[r2SCAN] TlSbF6 (R-3m): length of lattice vector a = 7.754 Å, unit-cell edge length c = 7.717 Å, density = 5.457 g/cm³, average nearest-neighbour interatomic distance = 2.028 Å, longest Tl bond length in the first coordination shell = 3.138 Å